First-principles data

rhombohedral Ca2NF (R-3m) by PBEsol => formation energy from the elements -2.11 eV per atom
tetragonal CaAuAgGeTe4 (I-4) by r2SCAN => formation energy from the elements -0.42 eV per atom
Ge2Si7C (R3m) by PBEsol => formation energy from the elements 0.21 eV per atom
monoclinic Zn3HgCdS3Te2 (Cm) by vdW-DF-cx (remark: doubtful: it includes the strain energy of another functional's geometry) => formation energy from the elements -0.50 eV per atom
tetragonal Sc-Pd-Ru compound Sc3Pd2Ru (P4/mmm) by PBEsol => formation energy from the elements -0.83 eV per atom
orthorhombic Mg3Ca3Ge2O2 (Fmm2) by r2SCAN => formation energy from the elements -1.44 eV per atom
tetragonal B4AsBi3 (I-42m) by LDA (remark: doubtful: it includes the strain energy of another functional's geometry) => formation energy from the elements 0.63 eV per atom
trigonal SnSi5C6 (P3m1) by PBEsol => formation energy from the elements -0.01 eV per atom
trigonal MoTiSe3Te (P3m1) by r2SCAN+rVV10 => formation energy from the elements -0.84 eV per atom
rhombohedral Al7NP3As3 (R3m) by r2SCAN => formation energy from the elements -0.63 eV per atom
tetragonal V-Mo-Rh compound V3Mo2Rh (P4/mmm) by PET-OMAD-S (machine-learned potential) => formation energy from the elements -0.22 eV per atom
tetragonal La-Y-Cd compound LaY4Cd (P4/mmm) by HSE06 => formation energy from the elements -0.10 eV per atom
triclinic francium silver gold sulfide (Fr2Ag3Au3S4) (P-1) by PBEsol => formation energy from the elements -0.43 eV per atom
tetragonal scandium hafnium vanadium phosphide (ScHfV2P2) (I4mm) by PET-OMAD-S (machine-learned potential) => formation energy from the elements -1.13 eV per atom
trigonal strontium niobium tin oxide (Sr3NbSn2O9) (P-3m1) by HSE06 => formation energy from the elements -2.39 eV per atom
orthorhombic Al3Cu3Ir2NiHf3 (Imm2) by PBEsol => formation energy from the elements -0.59 eV per atom